DFT results

Zr2TiAl3 [P6_3/mmc, hexagonal], neutral missing titanium atom, calculated in a cell of 36 atoms | HSE (remark: doubtful: the average over energy may be far from the value at the Fermi level itself, and can even change the other way) | DOS within ~0.4 eV of EF: 0.552 states/eV per atom
MgOsO4 [Cmmm, orthorhombic] | r2SCAN+D3(BJ) | volume: 10.7 Å³ per atom
HfV3N4 [Pm-3m] | HSE | calculated band gap: 0.00 eV
NiAuSnSb, (11-20) film, about 10 Å thick (on the ordered crystal's own axes), with Pb for the outermost Sn | GGA-PBEsol | avg. NN distance rNN: 2.574 angstrom | thickness t measured between outermost atomic centres: 8.584 angstrom | shortest interatomic distance between a substituted site and the remainder of the film: 2.703 angstrom
ZrTi2N3 [P-3m1] | optPBE-vdW | DOS within ~0.4 eV of EF: 0.398 states/eV per atom
Ti3WIr2 [P4/mmm, tetragonal] | r2SCAN+rVV10 | DOS within ~0.2 eV of EF: 0.611 states/eV per atom
Ta3Se4(0001) [P6_3/m, hexagonal], t_film = 8.5 Å | BLYP | WF: 3.84 eV
CoNi2AgAl4 [P4/mmm], neutral Co vacancy, 32-atom cell | BEEF-vdW (remark: doubtful) | total magnetization of the cell: 0.002 μ_B
MgAg2SnSe4 [C2, monoclinic] | r²SCAN | unit-cell parameter a: 8.630 angstrom | b lattice parameter: 11.75 angstrom | cell parameter along the c axis: 6.102 angstrom | calculated density: 5.119 g/cc | avg. NN distance rNN: 2.583 angstrom | mean interatomic distance between tin and its 4 nearest neighbouring atoms: 2.556 angstrom
ScHCl [R-3m], Lu substituting for Sc, 1 in 8 | rVV10 | DOS within ~0.4 eV of EF: 0.273 states/eV per atom
Cd4HgS3Te2 [Cm, monoclinic], neutral missing sulfur atom (site 1 of 3), 30-atom host supercell, chemical potentials taken from the elemental phases | GGA-PBEsol | ΔEf: 2.64 eV
Mn3Fe5(11-20) [R-3m, rhombohedral], t_film = 6.1 Å | r²SCAN (remark: doubtful) | DOS within ~0.2 eV of EF: 0.834 states/eV per atom | spin polarisation of the electronic states near the Fermi level: -45.16 % | maximum atom-resolved spin moment: 3.569 μ_B
Zr3S2Te2Se2 [P1, triclinic] | r2SCAN+D3(BJ) | E_f: -1.49 eV/atom
Ba4IrRh3Sb4F4 [I-42m, tetragonal] | PET-MAD-S 1.6 (machine-learned potential) | Hill shear modulus: 20.64 GPa | VRH-averaged elastic modulus E: 54.96 GPa | highest Γ-point phonon frequency of the simulation cell: 277.9 cm^-1 | mixing enthalpy with respect to P4/nmm BaRhSbF and P4/nmm BaIrSbF: -2.127 meV/atom | Poisson's ratio (Hill): 0.331 | longitudinal wave speed cL in a polycrystal: 3.341 km s⁻¹
Cu2ZnSnS4 [P-42c], Al substituting for Sn, 1 in 4 | GGA-PBEsol | calculated energy gap between occupied and unoccupied states: 0.000 eV
wolframite-type InVO4 [P2/c, monoclinic], hafnium at the indium position, site fraction 1/4 | TM (remark: doubtful: it includes the strain energy of another functional's geometry) | substitution energy: -5.30 eV